Formula & Space group & Theory & Result \\
\hline
RbPd4Si4 & I4/m & DFT (r2SCAN) & bandwidth of hyperbolic dispersion 0.00 eV; chroma in the L*a*b* color space 3; CIELAB L* 74; red–green coordinate a* 0.00; b* component in CIE L*a*b* color space -3; lowest of the three principal plasma energies 3.12 eV \\
LiCa3Al8 & P-4m2 & DFT (r2SCAN) & bandwidth of hyperbolic dispersion 0.00 eV; chroma in the L*a*b* color space 7; CIELAB L* 79; red–green coordinate a* 6; b* component in CIE L*a*b* color space -3; lowest of the three principal plasma energies 5.67 eV \\
Zr5CuPb3 & P6_3/mcm & DFT (r2SCAN) & bandwidth of hyperbolic dispersion 0.00 eV; chroma in the L*a*b* color space 3; CIELAB L* 75; red–green coordinate a* -2; b* component in CIE L*a*b* color space 3; lowest of the three principal plasma energies 1.72 eV \\
CaAu & Pm-3m & DFT (r2SCAN) & bandwidth of hyperbolic dispersion 0.00 eV; chroma in the L*a*b* color space 21; CIELAB L* 70; red–green coordinate a* 20; b* component in CIE L*a*b* color space -8; lowest of the three principal plasma energies 6.98 eV \\
MgPdSn & P-62m & DFT (r2SCAN) & bandwidth of hyperbolic dispersion 0.00 eV; chroma in the L*a*b* color space 2; CIELAB L* 81; red–green coordinate a* -1; b* component in CIE L*a*b* color space 1; lowest of the three principal plasma energies 4.69 eV \\
cubic Laves phase CaPt2 & - & DFT (r2SCAN) & bandwidth of hyperbolic dispersion 0.00 eV; chroma in the L*a*b* color space 6; CIELAB L* 80; red–green coordinate a* 0.00; b* component in CIE L*a*b* color space 6; lowest of the three principal plasma energies 4.89 eV \\
Pt2B & P6_3/mmc & DFT (r2SCAN) & bandwidth of hyperbolic dispersion 0.00 eV; red–green coordinate a* 1; LSPR quality factor −ε′/ε″ (λ = 633 nm) 0.19 \\
BaGe2F & P4/nmm & r2SCAN+rVV10 & bandwidth of hyperbolic dispersion 0.75 eV; chroma in the L*a*b* color space 14; CIELAB L* 58; red–green coordinate a* 8; b* component in CIE L*a*b* color space -11; lowest of the three principal plasma energies 0.35 eV \\
LuYRh4 & F-43m & r2SCAN+rVV10 & bandwidth of hyperbolic dispersion 0.00 eV; chroma in the L*a*b* color space 4; CIELAB L* 83; red–green coordinate a* 4; b* component in CIE L*a*b* color space 2; lowest of the three principal plasma energies 3.71 eV \\
Ca2Ru2Si & Immm & DFT (r2SCAN) & bandwidth of hyperbolic dispersion 0.00 eV; chroma in the L*a*b* color space 4; CIELAB L* 75; red–green coordinate a* 2; b* component in CIE L*a*b* color space 4; lowest of the three principal plasma energies 1.57 eV \\
Pt5AgP & P4/mmm & DFT (r2SCAN) & bandwidth of hyperbolic dispersion 0.00 eV; chroma in the L*a*b* color space 7; CIELAB L* 84; red–green coordinate a* 0.00; b* component in CIE L*a*b* color space 7; lowest of the three principal plasma energies 5.40 eV \\
Sr3CaTl2N2 & Amm2 & DFT (r2SCAN) & bandwidth of hyperbolic dispersion 1.52 eV; chroma in the L*a*b* color space 5; CIELAB L* 69; red–green coordinate a* 5; b* component in CIE L*a*b* color space 0.00; lowest of the three principal plasma energies 0.68 eV \\